DFT results

## cubic C (No. 227), substitutional F dopant (F(C)), neutral, 1 unpaired electron
r²SCAN results
distance between F and its nearest C neighbour: 1.36 angstrom
F–C stretching force constant for the nearest C atom: 22.8 eV/Å²
distance between F and its 2nd closest neighboring C atom: 1.99 angstrom
F–C stretching force constant for the 2nd nearest C atom: 6.4 eV/Å²
fluorine–carbon separation for the 3rd to 4th closest neighbouring carbon atoms: 2.01 angstrom
F–C stretching force constant for the 3rd to 4th nearest C atoms: 7.0 eV/Å²